First-principles data

Crystal & Case & Functional & Remark & Quadrupole coupling C_Q of ¹⁷O [MHz] \\
\hline
amorphous InGaZnO4 (cooled at 3 K/ps) & O atom (bonded to 1 Ga and 2 Zn at 1.80 to 1.92 Å), defect-free, quenched sample 2 & r²SCAN with semicore states & such values missed their lab check; a learned potential made the glass & 3.90 \\